DFT results

SevenNet-0 (machine-learned potential) predicts that V_Te[0] (next to 3 Bi, 1 In and 2 Sb) in a sheet of Bi2InSbTe6 (20-atom cell, from the pure elements) has an E_form of 0.85 eV.

DFT (PBEsol) predicts that a neutral O interstitial in Mo3CrN4 (space group P-3m1) (32-atom cell, from the pure elements) has an E_form of 1.59 eV.